Computed values

| Formula | Functional | Remark | E_a from the adsorbed reactant [eV] | Apparent activation barrier, referenced to the gas-phase reactant [eV] |
|---|---|---|---|---|
| reaction Ti(CH3)2Cp2* → Ti(CH3)2(Cp)* + (Cp)* on Si-terminated C49-TiSi2(021) (axes a < c < b) | r2SCAN+rVV10//rev-vdW-DF2 | the same calculation in rev-vdW-DF2 missed its lab check; the path may rise further; the barrier may be far too high, as the path may not begin at the reactant's lowest pose; only an estimate, as no saddle converged | 1.53 | 0.11 |